Calculated properties

Calculations on Co$_{2}$BiNO$_{6}$ (space group Cmcm, No. 63) with PBE+U yield a net magnetic moment of 0.00 μB/atom. With PBE+D3(BJ), we obtain for VAsCl (space group P3m1) (+3% biaxial strain in the (0001) plane, other dimensions held) a net magnetic moment of 0.07 μB/atom. With DFT-LDA, we obtain for AlVAs$_{2}$I$_{2}$ (space group Cm, No. 8) a net magnetic moment of 0.00 μB/atom. Calculations on CoAg (space group P4/mmm, No. 123) with LDA (VWN) yield a net magnetic moment of 0.85 μB/atom. Calculations on NiBrI (space group R3m, No. 160) (-1% (0001) biaxial strain) with DFT-LDA yield a net magnetic moment of 0.00 μB/atom. Calculations on MnZn$_{4}$S$_{5}$ (space group P3m1, No. 156) (P3m1 chemical order, 20% hetero-pairs) with DFT (PBE) yield a net magnetic moment of 0.50 μB/atom. Calculations on nickel phosphorus triselenide (space group R3, No. 146) with TASK yield a net magnetic moment of 0.00 μB/atom. Calculations on MoCr$_{3}$O$_{8}$ (space group P2/m, No. 10) with DFT (PBE) yield a net magnetic moment of 0.59 μB/atom. With PBE+U, we obtain for Eu$_{2}$Ag$_{2}$Ge$_{3}$ (space group Cmcm, No. 63) a net magnetic moment of 2.02 μB/atom. With DFT-LDA, we obtain for MnFePtNi$_{5}$ (space group Immm, No. 71) (+2% [001] uniaxial strain) a net magnetic moment of 1.17 μB/atom. With DFT (PBEsol), we obtain for half-Heusler NiZnSb (with the lattice vectors of NiMnSb) a net magnetic moment of 0.00 μB/atom. Calculations on La2Ru3Fe3Si4 (space group P2/m) (-1% uniaxial strain along [010]) with DFT (PBEsol) yield a net magnetic moment of 0.32 μB/atom. Calculations on ZrMnAuIn (space group P4mm) (+3% biaxial strain in the (110) plane) with DFT (PBE) yield a net magnetic moment of 0.76 μB/atom. Calculations on Co2Cu3 (space group R-3m) with DFT-LDA yield a net magnetic moment of 0.57 μB/atom. With DFT (PBE), we obtain for FeCo3S8 (space group R-3) a net magnetic moment of 0.23 μB/atom. With r²SCAN+rVV10, we obtain for guyanaite (HCrO$_{2}$) (space group Pmn2$_{1}$, No. 31) (remark: not the ground state) a net magnetic moment of 0.75 μB/atom.